Calculated properties

Formula  Symmetry  Case  Method  Remark  Result
orthorhombic Ni10In6PbGe10  Amm2, No. 38  -  PBEsol  -  magnetic moment per atom 0.00 μ_B/atom
monoclinic Ag2Hg2SiS5  C2, No. 5  -  G0W0 with spin-orbit coupling  -  calculated band gap 1.49 eV
CaTh(PO4)2  I-4m2  -  HSE06  -  calculated minimum direct energy gap 7.35 eV
monoclinic Rb3AlO3  C2/m, No. 12  fluorine incorporated on the oxygen sublattice (F_O)  a hydrogen-like model (on r2SCAN's band mass)  a hydrogen-like estimate  dopant donor level below the CBM (HSE06) 0.07 eV; HSE06 energy separation between the deepest defect level and the nearest band edge 0.07 eV
orthorhombic VNi  Pmm2, No. 25  -  r2SCAN  the magnetic order is undecided  magnetic moment per atom 0.30 μ_B/atom
MgZrCl6  P-31c  -  r2SCAN  -  volume 27.0 Å³/atom
ZrSn2  Cmcm  (010) surface  RPBE  -  DFT-RPBE adsorption energy E_ad of molecularly adsorbed N2 -0.24 eV
triclinic NiBe16Si16As32  P1, No. 1  -  HSE06  -  calculated band gap 1.28 eV
monoclinic Ti4Os5Ge  P2_1/m, No. 11  (101) surface  r2SCAN  -  specific surface energy 3.26 J m⁻²
tetragonal Li2ZnSe2  P-4m2, No. 115  -  HSE06  -  calculated minimum direct energy gap 2.99 eV; calculated fundamental gap including spin–orbit effects 2.86 eV
InSiO2(AsO4)  C2  neutral O vacancy, O-rich  r2SCAN  -  formation energy E_f 2.33 eV
PmCd2F7  P63/mmc  -  r2SCAN+rVV10  -  bulk modulus B 123 GPa